DFT results

| Formula | Symmetry | Theory | ΔH_f [eV/atom] |
|---|---|---|---|
| TaNbC2 | P-6m2 | PET-OMAD-S (machine-learned potential) | -0.26 |